Calculated properties

formula  symmetry  case  theory  remark  result
monoclinic MnS6F2  C2/m  -  r2SCAN+rVV10 shifted to the HSE06 gap  -  n∞ 2.27; high-frequency relative permittivity 5.17; refractive index at a wavelength of 589 nm 2.39; optical birefringence (λ → ∞) 0.405; Δn at 589 nm 0.469; direct-transition absorption onset at α = 1 × 10⁴ cm⁻¹ 2.86 eV
MnPd6In5  Cmmm  -  DFT-r2SCAN  -  plasma frequency ωp 6.48 eV; Fermi velocity vF (rms) 9.15 ×10⁵ m/s; bulk resistivity × electron mean free path 11.1 ×10⁻¹⁶ Ω m²; minimum plasma energy ħω_p 6.30 eV; maximum plasma frequency 6.75 eV; ρλ along the most favorable axis 10.2 ×10⁻¹⁶ Ω m²
monoclinic BiBaBS4  C2/m  -  DFT-r2SCAN  -  band-gap shift per unit pressure -109 meV/GPa; calculated dE_g/d ln V 2.57 eV; calculated slope of the minimum direct gap vs. ln(V/V0) 2.28 eV; B 23.5 GPa
monoclinic SnTlCsSe3  C2/m  -  r2SCAN+rVV10  -  shortest Sn–Se distance 2.47 Å; shortest Tl–Se distance 3.08 Å; shortest Cs–Se distance 3.58 Å
cubic Al2IrTi3N  Fd-3m  -  DFT-r2SCAN  -  color coordinate L* 76; a* value 1; CIELAB b* 5; chroma (C*ab) 5
rhombohedral CeLi2KBr6  R3  -  r2SCAN+U  -  electric field gradient Vzz at K 0.85 ×10²¹ V/m²; asymmetry parameter η of the K EFG tensor 0.00; magnitude of CQ(K) 1.24 MHz; highest pure quadrupole resonance frequency of potassium 0.622 MHz
cubic AlAgCuMg  F-43m  -  DFT-r2SCAN  -  real dielectric function ε1(633 nm) 6.0; imaginary part of the dielectric constant at a wavelength of 633 nm 33
Hf4FeCoP2  Pm  -  DFT-r2SCAN  -  magnitude of ms(Fe) with SOC 1.86 μB; magnitude of ms(Co) with SOC 0.17 μB
tetragonal CmPo2O5Br  I4/mmm  -  DFT-r2SCAN  -  net magnetisation 0.00 μB per formula unit
PdAg2Au  P4/mmm  -  DFT-r2SCAN  -  cell volume per atom 17 Å3/atom
Ba2Pd6ZnGa  C2/m  -  DFT-r2SCAN  -  Ba 5d partial density of states at the Fermi level per eV per Ba atom 0.23; Pd 4d partial density of states at the Fermi level per eV per Pd atom 0.13; Zn 3d partial density of states at the Fermi level per eV per Zn atom 0.007; Ga 4s partial density of states at the Fermi level per eV per Ga atom 0.049; Ga 4p partial density of states at the Fermi level per eV per Ga atom 0.55
tetragonal AlGa3  I4/mmm  -  DFT-r2SCAN  -  shortest Ga–Al distance 2.81 Å; first-neighbor distance r(Ga–Ga) 2.81 Å
monoclinic NbTa3C  C2/m  -  DFT-r2SCAN  -  imaginary part of the interband dielectric function at 3 eV 15; imaginary part of the interband dielectric function at 5 eV 13
rhombohedral Pb2AgTeO6  R3  -  DFT-HSE06  -  calculated smallest direct gap 0.60 eV
Pd3Pb2Te2  Pmmn  -  DFT-r2SCAN  -  ħω_p (intraband, unscreened) 3.07 eV; minimum unscreened ħω_p over polarizations 2.56 eV; lowest-energy plasmon 11.37 eV; solar absorptance of an opaque sample 49 %; daylight transmission at 10 nm thickness 26 %; width of the energy range where the principal components of Re ε differ in sign 0.00 eV
tetragonal In2AuY3  P4/mmm  -  DFT-r2SCAN  -  width of the energy range where the principal components of Re ε differ in sign 0.00 eV; interband ε2 averaged over 800–2500 nm 27
orthorhombic Sc2Se3 (scandium sesquiselenide)  Immm  -  r2SCAN + spin-orbit coupling  -  spin-orbit split-off energy 0.43 eV; spin splitting of the valence band 0.00 meV; linear-in-k valence-band spin-splitting parameter 0.00 eV Å; spin splitting of the conduction band 0.00 meV; conduction band spin splitting parameter αc 0.00 eV Å
CrNiIr2  P4/mmm  -  DFT-r2SCAN  -  magnitude of ms(Cr) with SOC 2.45 μB; magnitude of ms(Ni) with SOC 0.37 μB; magnitude of ms(Ir) with SOC 0.29 μB; net spin magnetic moment including spin–orbit interaction 1.58 μB per formula unit
Pt7GaGe2  I4/mmm  -  DFT-r2SCAN  -  worst-axis ρ0λ 18.1 ×10⁻¹⁶ Ω m²
hexagonal CoCN2 (cobalt cyanamide)  P63/mmc  -  r2SCAN shifted to the HSE06 gap  -  refractive index for 589 nm light polarised normal to the c axis 2.07; nc(589 nm) 3.09
monoclinic PaCs2S3  C2/m  -  r2SCAN+rVV10  -  cell volume per atom 33 Å3/atom
orthorhombic In7La3  Cmmm  -  DFT-r2SCAN  -  imaginary part of the interband dielectric function at 0.5 eV 84; imaginary part of the interband dielectric function at 0.75 eV 75; imaginary part of the interband dielectric function at 1 eV 63; imaginary part of the interband dielectric function at 1.25 eV 49; imaginary part of the interband dielectric function at 1.5 eV 36; imaginary part of the interband dielectric function at 2 eV 22
tetragonal Al3Cu2Mn  P4/mmm  -  r2SCAN + spin-orbit coupling  -  magnetization due to electron spin 0.43 T
orthorhombic Ga6InMg2  Immm  -  DFT-r2SCAN  -  C11 82.0 GPa; C12 22.1 GPa; C13 43.3 GPa; C22 95.7 GPa; C23 44.9 GPa; C33 116 GPa
orthorhombic W2VB4  Immm  -  DFT-r2SCAN  -  vanadium 3d occupation number per atom 3.9; centroid of the occupied V 3d PDOS (EF = 0) -3.19 eV; tungsten 5d occupation number per atom 4.9; centroid of the occupied W 5d PDOS (EF = 0) -4.42 eV; boron 2p occupation number per atom 2.6; centroid of the occupied B 2p PDOS (EF = 0) -6.29 eV
hexagonal CuPdLa  P-6m2  -  DFT-r2SCAN  -  lanthanum 5d occupation number per atom 2.1; centroid of the occupied La 5d PDOS (EF = 0) -2.53 eV; lanthanum 4f occupation number per atom 0.2; centroid of the occupied La 4f PDOS (EF = 0) -2.30 eV; palladium 4d occupation number per atom 9.3; centroid of the occupied Pd 4d PDOS (EF = 0) -3.26 eV
tetragonal IrIn2O6  P42/mnm  -  DFT-r2SCAN  -  ab-plane effective electron mass 2.8 m_0; effective electron mass in the c direction 3.1 m_0
tetragonal Ir4TbB4  P42/n  193Ir Mössbauer spectrum  DFT-r2SCAN  -  Ir isomer shift δ (vs. Ir metal) 0.12 mm/s
monoclinic C18H18O  P21  -  r2SCAN+rVV10 shifted to the HSE06 gap  -  direct-transition absorption onset at α = 1 × 10⁴ cm⁻¹ 3.57 eV; calculated absorption onset relative to the band gap 0.08 eV; direct-transition absorption onset at α = 10 × 10⁴ cm⁻¹ 4.39 eV; α_direct at λ = 589 nm 0.00 per μm; ideal solar cell efficiency for a 0.5 μm thick absorber with direct absorption only 0.8 %
tetragonal Ag2SrGeSi  I4mm  -  DFT-r2SCAN  metallic, and in good metals electrons carry most of the heat  electron thermal conductivity ke at 300 K (WF law) 64 W/(m·K); Pugh's ratio B/G 1.77; longitudinal elastic wave velocity (vl) 4.47 km/s; vt 2.54 km/s; mean sound speed 2.82 km/s; Debye temperature 305 K; κ_min 0.70 W/(m·K)
monoclinic SrSiAs2O8  C2/m  -  DFT-r2SCAN  -  C44 58.9 GPa; C55 54.5 GPa; C66 65.3 GPa; C15 -22.0 GPa; C25 -17.8 GPa; C35 -16.3 GPa
orthorhombic CoZr2As  Amm2  -  DFT-r2SCAN  -  shortest Co–As distance 2.51 Å; shortest Zr–Co distance 2.66 Å